Computed values

Q: What does r²SCAN give for PuTh₂O₆ (space group #164)?
A: The m*_DOS (electrons) is 20 m0, the conduction-band effective DOS at 300 K is 2.2e+21 cm⁻³, the energy offset of the next same-spin conduction band is 0.00 eV, the hole eff. mass is 23 m0, the hole DOS mass m_dh is 12 m0 and the valence band effective density of states N_v at 300 K is 1.1e+21 cm⁻³.

Q: What does r2SCAN+rVV10 give for Cu₂CsBr₃ (space group #63)?
A: The m*_DOS (electrons) is 0.35 m0, the conduction-band effective DOS at 300 K is 5.1e+18 cm⁻³, the splitting between the lowest and second-lowest conduction bands is 1.58 eV, the hole eff. mass is 2.8 m0, the hole DOS mass m_dh is 2.4 m0 and the valence band effective density of states N_v at 300 K is 9.5e+19 cm⁻³.